Compound  Symmetry  Theory  max. atomic spin moment ms [μB]
As1 Gd1 O1 Zn1  R3̄m, no. 166  r2SCAN meta-GGA  6.751